At the PBEsol level, NaSrSb [P-62m] shows an elastic Debye temperature of 246.4 K.
At the PBEsol level, In2GaAlAs4 [P-42m, #111] shows an elastic Debye temperature of 284.6 K.
According to PBEsol, CuPt-ordered InGaP2 [R3m, #160] has an elastic Debye temperature of 348.4 K.
According to PBEsol, TiS [P63/mmc] has an elastic Debye temperature of 644.1 K.